First-principles data

| crystal | space group | system | functional | remark | ¹⁷⁷Hf Fermi contact hyperfine interaction [MHz] | axial part (A∥ − A_iso)/2 of the ¹⁷⁷Hf hyperfine tensor [MHz] |
|---|---|---|---|---|---|---|
| ordered Hf₀.₅Zr₀.₅O₂ | Pc, no. 7 | Al_Hf-Al_Hf pair, polar orthorhombic phase, Hf and Zr in alternate (001) planes, charge -1, spin 1/2, about C1 symmetry, nucleus: Hf with 7 O at 2.05 to 2.31 Å, 3.61 Å from the atom with the most spin | PBEsol on HSE06 geometries | this charge is never the stable one; the isotropic part lacks core polarization | -8.59 | 0.53 |
| monoclinic HfO₂ | - | Nb_Hf-Hᵢ pair, charge -1, spin 1/2, about C1 symmetry, nucleus: Hf with 7 O at 2.07 to 2.26 Å, 3.5 Å from the atom with the most spin | r2SCAN on HSE06 geometries | hardly checked against measurements for such a metal; the isotropic part lacks core polarization | 7.36 | -0.20 |
| tetragonal HfSiO₄ | I4₁/amd, no. 141 | F_O-Si_Hf pair, charge +2, spin 1/2, about C1 symmetry, nucleus: Hf with 8 O at 2.05 to 2.56 Å, 2.15 Å from the atom with the most spin | DD-PBE0 on HSE06 geometries | the isotropic part lacks core polarization | -16.1 | 0.51 |